First-principles data

formula & symmetry & case & functional & result \\
\hline
trigonal Hf$_{5}$K$_{4}$O$_{12}$ & P$\bar{3}$m1 & (10$\bar{1}$1) slab & DFT (r2SCAN) & IP 4.87 eV \\
cubic OsMo$_{15}$ & Pm$\bar{3}$m & - & DFT (r2SCAN) & B$_{0}$ 281 GPa \\
lizardite (Mg$_{3}$Si$_{2}$O$_{9}$H$_{4}$) & P31m & - & r2SCAN+rVV10 & calculated lowest direct bandgap 4.98 eV \\
rhombohedral IrSi$_{64}$ & R$\bar{3}$m & (01$\bar{1}$2) slab & DFT (r2SCAN) & γ$_{surf}$ 1.47 J m-2 \\